Computed values

r²SCAN+D3(BJ) predicts that substitutional germanium on the aluminum site (site 1 of 3) in aluminum oxide (Al2O3) (No. 148) (25% Ge) has a calculated gap between the highest occupied and lowest unoccupied levels of 0.000 eV.
HSE06@PBE gives the (10-10) surface of 6H-ZnS (P63mc) (7.6 Å film) a calculated E_gap of 2.1 eV. In experiments on bulk ZnS (6H, P63mc), the band gap is 3.84 eV.